Simulation summary

PdLa (space group I4_1/amd), species: H2 O2; r2SCAN meta-GGA; energy given off on taking up H2 1.51 eV per molecule; mass that the first step takes up as H2 0.33 %; energy given off on taking up O2 11.34 eV per molecule; mass that the first step takes up as O2 3.9 %